At the r2SCAN meta-GGA level, LaZr4S8 (R-3m, rhombohedral) shows a ρ of 4.00 g/cm3, a decomposition energy (negative if stable) of 21 meV atom⁻¹, a cohesive energy of 5.83 eV per atom and a DOS at E_F of 0.30 per eV per atom.
At the r2SCAN meta-GGA level, ZrFeAl (Imma, orthorhombic) shows a ρ of 5.95 g/cm3, a decomposition energy (negative if stable) of 6 meV atom⁻¹, a cohesive energy of 5.05 eV per atom and a DOS at E_F of 0.55 per eV per atom.